First-principles data

When BaLiP (No. 187) is calculated with WC, the computed band gap is 0.69 eV.

We ran hybrid DFT (HSE06) on the (11-20) surface of SrCaAu2Zn2 (P-3m1) (6.8 Å film) and found that its work function is 3.25 eV.

When ZnAg2F5 (No. 63) is calculated with SOGGA, the density of states within about 0.4 eV of the Fermi energy is 0.494 states/eV per atom.

When a neutral O interstitial in Ru6IrAg (P4/mmm) (32-atom cell, from the pure elements) is calculated with optPBE-vdW (remark: doubtful: it includes the strain energy of another functional's geometry), the defect formation enthalpy ΔHf is 0.19 eV.

We ran DFT (LDA) on Ti4Al7Ge (P-1) (close pair) (remark: doubtful: it includes the strain energy of another functional's geometry) and found that its pair association energy (negative favors association) is 0.212 eV.

When a Pb3SeTe2(010) slab (No. 59) (9.5 Å film) is calculated with DFT (r2SCAN), the EA is 3.62 eV.

When the (100) surface of MgCoGe (P4/nmm) (5.8 Å film) is calculated with r2SCAN+rVV10, the work function is 4.26 eV.

When Ni2Cu6Ru (No. 71) is calculated with DFT-PBEsol, the density of states within about 0.4 eV of the Fermi energy is 0.986 states/eV per atom, the spin polarization around the Fermi energy is -18.58 %, the shear modulus (VRH average) is 64.97 GPa, the modulus of elasticity (Hill average) is 175.1 GPa, the maximum zone-centre vibrational frequency of the computational cell is 248.3 cm-1 and the max. atomic spin moment ms is 0.712 μ_B.